Formula & Symmetry & Case & Theory & Remark & Result \\
\hline
LaCuTeS & P21/c & holes & HSE06+SOC & - & 600 K Seebeck coefficient when doped to 1e+18 carriers per cubic centimeter 505 μV K⁻¹; 600 K Seebeck coefficient when doped to 1e+19 carriers per cubic centimeter 314 μV K⁻¹; 600 K Seebeck coefficient when doped to 1e+20 carriers per cubic centimeter 162 μV K⁻¹; 600 K Seebeck coefficient when doped to 1e+21 carriers per cubic centimeter 58 μV K⁻¹ \\
CsBi2Br7 & #2 & electrons as charge carriers & r2SCAN+SOC & - & 600 K Seebeck coefficient when doped to 1e+18 carriers per cubic centimeter -710 μV K⁻¹; 600 K Seebeck coefficient when doped to 1e+19 carriers per cubic centimeter -511 μV K⁻¹; 600 K Seebeck coefficient when doped to 1e+20 carriers per cubic centimeter -311 μV K⁻¹; 600 K Seebeck coefficient when doped to 1e+21 carriers per cubic centimeter -94 μV K⁻¹ \\
Sr2MgBiSb & #36 & electrons as charge carriers & r2SCAN+SOC & The undoped crystal's own electrons and holes change the coefficient by 10 μV/K or more up to 10¹⁸ per cm³ at 900 K, and the second set's often at heavier doping and lower temperature too. Those values hang on the gap, and on giving electrons and holes the same relaxation time. r2SCAN usually makes a gap too narrow. HSE06 gives these bands a gap of 0.88 eV & 600 K Seebeck coefficient when doped to 1e+18 carriers per cubic centimeter -474 μV K⁻¹; 600 K Seebeck coefficient when doped to 1e+19 carriers per cubic centimeter -280 μV K⁻¹; 600 K Seebeck coefficient when doped to 1e+20 carriers per cubic centimeter -114 μV K⁻¹; 600 K Seebeck coefficient when doped to 1e+21 carriers per cubic centimeter -54 μV K⁻¹ \\
double perovskite Ba2ScNbO6 & - & hole carriers & r2SCAN+SOC & - & 600 K Seebeck coefficient when doped to 1e+18 carriers per cubic centimeter 819 μV K⁻¹; 600 K Seebeck coefficient when doped to 1e+19 carriers per cubic centimeter 621 μV K⁻¹; 600 K Seebeck coefficient when doped to 1e+20 carriers per cubic centimeter 423 μV K⁻¹; 600 K Seebeck coefficient when doped to 1e+21 carriers per cubic centimeter 226 μV K⁻¹ \\
NdZnPO & #166 & hole carriers & HSE & - & 600 K Seebeck coefficient when doped to 1e+18 carriers per cubic centimeter 596 μV K⁻¹; 600 K Seebeck coefficient when doped to 1e+19 carriers per cubic centimeter 398 μV K⁻¹; 600 K Seebeck coefficient when doped to 1e+20 carriers per cubic centimeter 204 μV K⁻¹; 600 K Seebeck coefficient when doped to 1e+21 carriers per cubic centimeter 43 μV K⁻¹ \\
Sr5Si2N6 & #15 & electrons as charge carriers & HSE06+SOC & - & 600 K Seebeck coefficient when doped to 1e+18 carriers per cubic centimeter -470 μV K⁻¹; 600 K Seebeck coefficient when doped to 1e+19 carriers per cubic centimeter -276 μV K⁻¹; 600 K Seebeck coefficient when doped to 1e+20 carriers per cubic centimeter -105 μV K⁻¹ \\
YAgSe2 & #19 & electrons as charge carriers & HSE06+SOC & - & 600 K Seebeck coefficient when doped to 1e+18 carriers per cubic centimeter -642 μV K⁻¹; 600 K Seebeck coefficient when doped to 1e+19 carriers per cubic centimeter -444 μV K⁻¹; 600 K Seebeck coefficient when doped to 1e+20 carriers per cubic centimeter -251 μV K⁻¹; 600 K Seebeck coefficient when doped to 1e+21 carriers per cubic centimeter -95 μV K⁻¹ \\
CaMg3(CO3)4 & #155 & hole carriers & r2SCAN+SOC & The holes are so heavy that they may hop rather than move in bands, which the calculation assumes & 600 K Seebeck coefficient when doped to 1e+18 carriers per cubic centimeter 798 μV K⁻¹; 600 K Seebeck coefficient when doped to 1e+19 carriers per cubic centimeter 600 μV K⁻¹; 600 K Seebeck coefficient when doped to 1e+20 carriers per cubic centimeter 401 μV K⁻¹; 600 K Seebeck coefficient when doped to 1e+21 carriers per cubic centimeter 196 μV K⁻¹ \\
PdBr2 & #15 & electrons as charge carriers & r2SCAN+SOC & The undoped crystal's own electrons and holes change the coefficient by 10 μV/K or more up to 10¹⁹ per cm³ at 900 K, and the second set's often at heavier doping and lower temperature too. Those values hang on the gap, and on giving electrons and holes the same relaxation time. r2SCAN usually makes a gap too narrow. HSE06 gives these bands a gap of 1.84 eV & 600 K Seebeck coefficient when doped to 1e+18 carriers per cubic centimeter -638 μV K⁻¹; 600 K Seebeck coefficient when doped to 1e+19 carriers per cubic centimeter -450 μV K⁻¹; 600 K Seebeck coefficient when doped to 1e+20 carriers per cubic centimeter -260 μV K⁻¹; 600 K Seebeck coefficient when doped to 1e+21 carriers per cubic centimeter -109 μV K⁻¹ \\
CsBrO3 & #160 & hole carriers & HSE06+SOC & - & 600 K Seebeck coefficient when doped to 1e+18 carriers per cubic centimeter 707 μV K⁻¹; 600 K Seebeck coefficient when doped to 1e+19 carriers per cubic centimeter 509 μV K⁻¹; 600 K Seebeck coefficient when doped to 1e+20 carriers per cubic centimeter 314 μV K⁻¹; 600 K Seebeck coefficient when doped to 1e+21 carriers per cubic centimeter 148 μV K⁻¹ \\
SrTa2O6 & C2/m & electrons & r2SCAN+SOC & - & 600 K Seebeck coefficient when doped to 1e+18 carriers per cubic centimeter -694 μV K⁻¹; 600 K Seebeck coefficient when doped to 1e+19 carriers per cubic centimeter -497 μV K⁻¹; 600 K Seebeck coefficient when doped to 1e+20 carriers per cubic centimeter -305 μV K⁻¹; 600 K Seebeck coefficient when doped to 1e+21 carriers per cubic centimeter -149 μV K⁻¹ \\
Zn2GaPN4 & #82 & electrons as charge carriers & HSE06+SOC & - & 600 K Seebeck coefficient when doped to 1e+18 carriers per cubic centimeter -435 μV K⁻¹; 600 K Seebeck coefficient when doped to 1e+19 carriers per cubic centimeter -242 μV K⁻¹; 600 K Seebeck coefficient when doped to 1e+20 carriers per cubic centimeter -86 μV K⁻¹ \\
MgHgSe2 & #31 & hole carriers & HSE06+SOC & - & 600 K Seebeck coefficient when doped to 1e+18 carriers per cubic centimeter 559 μV K⁻¹; 600 K Seebeck coefficient when doped to 1e+19 carriers per cubic centimeter 363 μV K⁻¹; 600 K Seebeck coefficient when doped to 1e+20 carriers per cubic centimeter 185 μV K⁻¹; 600 K Seebeck coefficient when doped to 1e+21 carriers per cubic centimeter 72 μV K⁻¹ \\
BaGeOF4 & #57 & electrons as charge carriers & HSE06+SOC & - & 600 K Seebeck coefficient when doped to 1e+18 carriers per cubic centimeter -507 μV K⁻¹; 600 K Seebeck coefficient when doped to 1e+19 carriers per cubic centimeter -311 μV K⁻¹; 600 K Seebeck coefficient when doped to 1e+20 carriers per cubic centimeter -135 μV K⁻¹ \\
Ba6TeSe3S2 & #12 & hole carriers & r2SCAN+SOC & - & 600 K Seebeck coefficient when doped to 1e+18 carriers per cubic centimeter 564 μV K⁻¹; 600 K Seebeck coefficient when doped to 1e+19 carriers per cubic centimeter 367 μV K⁻¹; 600 K Seebeck coefficient when doped to 1e+20 carriers per cubic centimeter 182 μV K⁻¹; 600 K Seebeck coefficient when doped to 1e+21 carriers per cubic centimeter 71 μV K⁻¹ \\
La2O3 & #167 & electrons as charge carriers & r2SCAN+SOC & - & 600 K Seebeck coefficient when doped to 1e+18 carriers per cubic centimeter -542 μV K⁻¹; 600 K Seebeck coefficient when doped to 1e+19 carriers per cubic centimeter -346 μV K⁻¹; 600 K Seebeck coefficient when doped to 1e+20 carriers per cubic centimeter -171 μV K⁻¹; 600 K Seebeck coefficient when doped to 1e+21 carriers per cubic centimeter -94 μV K⁻¹ \\
CaLaCuSe2S & #63 & hole carriers & HSE06+SOC & - & 600 K Seebeck coefficient when doped to 1e+18 carriers per cubic centimeter 634 μV K⁻¹; 600 K Seebeck coefficient when doped to 1e+19 carriers per cubic centimeter 438 μV K⁻¹; 600 K Seebeck coefficient when doped to 1e+20 carriers per cubic centimeter 256 μV K⁻¹; 600 K Seebeck coefficient when doped to 1e+21 carriers per cubic centimeter 125 μV K⁻¹ \\
ErBi2O4I & P4/mmm & holes & r2SCAN+SOC & - & 600 K Seebeck coefficient when doped to 1e+18 carriers per cubic centimeter 680 μV K⁻¹; 600 K Seebeck coefficient when doped to 1e+19 carriers per cubic centimeter 482 μV K⁻¹; 600 K Seebeck coefficient when doped to 1e+20 carriers per cubic centimeter 285 μV K⁻¹; 600 K Seebeck coefficient when doped to 1e+21 carriers per cubic centimeter 106 μV K⁻¹ \\
AgCuZnSiTe4 & #82 & hole carriers & HSE06+SOC & - & 600 K Seebeck coefficient when doped to 1e+18 carriers per cubic centimeter 515 μV K⁻¹; 600 K Seebeck coefficient when doped to 1e+19 carriers per cubic centimeter 326 μV K⁻¹; 600 K Seebeck coefficient when doped to 1e+20 carriers per cubic centimeter 169 μV K⁻¹; 600 K Seebeck coefficient when doped to 1e+21 carriers per cubic centimeter 67 μV K⁻¹ \\
BaAgScSe2S & #63 & electrons as charge carriers & HSE06+SOC & - & 600 K Seebeck coefficient when doped to 1e+18 carriers per cubic centimeter -557 μV K⁻¹; 600 K Seebeck coefficient when doped to 1e+19 carriers per cubic centimeter -361 μV K⁻¹; 600 K Seebeck coefficient when doped to 1e+20 carriers per cubic centimeter -179 μV K⁻¹; 600 K Seebeck coefficient when doped to 1e+21 carriers per cubic centimeter -63 μV K⁻¹ \\
Ba5Au2O8 & I4/mmm & holes & r2SCAN+SOC & - & 600 K Seebeck coefficient when doped to 1e+18 carriers per cubic centimeter 724 μV K⁻¹; 600 K Seebeck coefficient when doped to 1e+19 carriers per cubic centimeter 526 μV K⁻¹; 600 K Seebeck coefficient when doped to 1e+20 carriers per cubic centimeter 330 μV K⁻¹; 600 K Seebeck coefficient when doped to 1e+21 carriers per cubic centimeter 150 μV K⁻¹ \\
CuGaSeS & #9 & hole carriers & HSE06+SOC & - & 600 K Seebeck coefficient when doped to 1e+18 carriers per cubic centimeter 616 μV K⁻¹; 600 K Seebeck coefficient when doped to 1e+19 carriers per cubic centimeter 421 μV K⁻¹; 600 K Seebeck coefficient when doped to 1e+20 carriers per cubic centimeter 244 μV K⁻¹; 600 K Seebeck coefficient when doped to 1e+21 carriers per cubic centimeter 116 μV K⁻¹ \\
Ca2Hf3O8 & #12 & hole carriers & r2SCAN+SOC & - & 600 K Seebeck coefficient when doped to 1e+18 carriers per cubic centimeter 802 μV K⁻¹; 600 K Seebeck coefficient when doped to 1e+19 carriers per cubic centimeter 604 μV K⁻¹; 600 K Seebeck coefficient when doped to 1e+20 carriers per cubic centimeter 405 μV K⁻¹; 600 K Seebeck coefficient when doped to 1e+21 carriers per cubic centimeter 206 μV K⁻¹ \\
ZnIn2SnO6 & R3 & holes & HSE06+SOC & - & 600 K Seebeck coefficient when doped to 1e+18 carriers per cubic centimeter 870 μV K⁻¹; 600 K Seebeck coefficient when doped to 1e+19 carriers per cubic centimeter 672 μV K⁻¹; 600 K Seebeck coefficient when doped to 1e+20 carriers per cubic centimeter 474 μV K⁻¹; 600 K Seebeck coefficient when doped to 1e+21 carriers per cubic centimeter 276 μV K⁻¹ \\